Simulation summary

At the r2SCAN+rVV10 level, SbKrF7 (space group P21/c) shows a mean atoms-in-molecules (AIM) basin volume for Sb of 8.3 Å3, a mean atoms-in-molecules (AIM) basin volume for Kr of 22.8 Å3 and a mean atoms-in-molecules (AIM) basin volume for F of 15.5 Å3.
At the r²SCAN level, CaLa5Zn4 (space group P4/mmm) shows a mean atoms-in-molecules (AIM) basin volume for Ca of 25.0 Å3, a mean atoms-in-molecules (AIM) basin volume for La of 30.8 Å3 and a mean atoms-in-molecules (AIM) basin volume for Zn of 28.3 Å3.
According to r²SCAN, YbB₄O₇ (space group Pmn2₁, #31) has a mean atoms-in-molecules (AIM) basin volume for Yb of 14.7 Å3, a mean atoms-in-molecules (AIM) basin volume for B of 1.1 Å3 and a mean atoms-in-molecules (AIM) basin volume for O of 11.2 Å3.
According to r²SCAN, Sc5In (space group Cm) has a mean atoms-in-molecules (AIM) basin volume for Sc of 20.6 Å3 and a mean atoms-in-molecules (AIM) basin volume for In of 37.1 Å3.
At the r²SCAN level, SrCrNiAs₂ (space group I4̄m2, #119) shows a mean atoms-in-molecules (AIM) basin volume for Sr of 19.2 Å3, a mean atoms-in-molecules (AIM) basin volume for Cr of 12.1 Å3, a mean atoms-in-molecules (AIM) basin volume for Ni of 14.2 Å3 and a mean atoms-in-molecules (AIM) basin volume for As of 26.3 Å3.
At the r²SCAN level, La₂Pt₅Cu₅ (space group Pmmm, #47) shows a mean atoms-in-molecules (AIM) basin volume for La of 20.3 Å3, a mean atoms-in-molecules (AIM) basin volume for Pt of 20.4 Å3 and a mean atoms-in-molecules (AIM) basin volume for Cu of 12.1 Å3.
According to r2SCAN+rVV10, Ba₂CaSe₃ (space group Fddd, #70) has a mean atoms-in-molecules (AIM) basin volume for Ba of 27.7 Å3, a mean atoms-in-molecules (AIM) basin volume for Ca of 15.0 Å3 and a mean atoms-in-molecules (AIM) basin volume for Se of 41.6 Å3.
At the r²SCAN level, PtSnSb (space group P2/m, #10) shows a mean atoms-in-molecules (AIM) basin volume for Pt of 24.2 Å3, a mean atoms-in-molecules (AIM) basin volume for Sn of 22.9 Å3 and a mean atoms-in-molecules (AIM) basin volume for Sb of 24.1 Å3.